At the r2SCAN level, chalcopyrite MgGeAs₂ (at T = 600 K) shows a frequency below which heat is carried (50%) of 44 cm-1 and a frequency below which heat is carried (90%) of 106 cm-1. According to r2SCAN, BaY2PtO5 (space group P4/mbm) (at 300 K) has a frequency below which heat is carried (50%) of 72 cm-1 and a frequency below which heat is carried (90%) of 321 cm-1. According to r2SCAN, BaB₂S₄ (space group Cc, No. 9) (at T = 300 K) has a frequency below which heat is carried (50%) of 38 cm-1 and a frequency below which heat is carried (90%) of 334 cm-1. At the r2SCAN level, stannite Cu₂ZnGeS₄ (space group I4̄2m, No. 121) (at T = 300 K) shows a frequency below which heat is carried (50%) of 43 cm-1 and a frequency below which heat is carried (90%) of 76 cm-1.